formula; symmetry; case; theory; ΔE_ads(CO) at the HSE06 level [eV]
Y3Pt4Si4; Immm, No. 71; (114) facet; the study of adsorption in HSE06 (starting from r²SCAN's structures); -1.187
Bi4HgSe7; C2/m, No. 12; (20-3) facet; the study of adsorption in HSE06 (starting from r²SCAN+rVV10's structures); -0.09